Calculated properties

At the WC level, Al$_2$GeO$_5$ (0 0 1) in Cmcm, no. 63 (9.4 Å film) shows a computed band gap E$_g$ of 4.09 eV.

According to GGA-PBEsol, Ca substituting for Mg in MgIn2SnAs4 in I-42m (1 in 4) has a substitution energy of -0.30 eV.

At the r2SCAN+rVV10 level, CrAlF$_6$ (11-20) in R-3, no. 148 (9.9 Å film) shows an E$_{vac}$ − E$_{VBM}$ of 8.45 eV.

At the GGA-PBEsol level, substitutional vanadium on the niobium site in Nb$_4$O$_5$ in P4$_2$/nmc, no. 137 (1 in 16) shows a substitution energy of 0.52 eV.

According to SOGGA, Pb$_4$S$_2$SeTe (10-10) in R-3m, no. 166 (6.2 Å film) has a CBM depth below vacuum of 4.13 eV.

According to DFT-LDA, CuZnOS (11-20) in P3m1, no. 156 (5.0 Å film) has an electron work function of 5.94 eV.

According to HSE, neutral C$_{i}$ in TiNbZn$_2$ in P4/mmm, no. 123 (32-atom cell, from the pure elements) (remark: doubtful: it includes the strain energy of another functional's geometry) has an E$_{form}$ of -0.29 eV.

According to optB88-vdW, In$_{Si}$ (8-fold site) in BaPd$_6$Si$_4$ in P-6m2, no. 187 (1 in 12) (remark: doubtful: it includes the strain energy of another functional's geometry) has a substitution energy of 0.19 eV.